[PBEsol on HSE06 geometries] silicon, pair made of substitutional Al and an interstitial Fe atom (Al_Si–Feᵢ), charge +1, spin 2, about Cs symmetry, nucleus: Si with 4 Si at 2.36 to 2.40 Å and 1 Fe at 2.90 Å, 2.9 Å from the atom with the most spin, mean of 2 alike: Voronoi spin population of the atom = 0.013 electrons